Simulation summary

| crystal | case | method | remark | C_Q(¹⁷O) [MHz] |
|---|---|---|---|---|
| low-density a-InGaZnO<sub>4</sub> model with ρ = 5.24 g·cm⁻³ | O atom (bonded to 1 In, 1 Ga and 2 Zn at 1.86 to 2.22 Å), defect-free, quenched sample 2 | LAK on r²SCAN geometries | such values missed their lab check; a learned potential made the glass | -3.46 |